Calculated properties

Calculations on the 121Sb Mössbauer spectrum of Cs6K3AlSb4 [P63/mmc, No. 194] with r2SCAN+rVV10 yield a ⟨δ⟩ relative to InSb of 0.93 mm/s.
With r2SCAN+rVV10, we obtain for the 121Sb Mössbauer spectrum of Sb2Te3 [C2/m] a ⟨δ⟩ relative to InSb of -5.16 mm/s.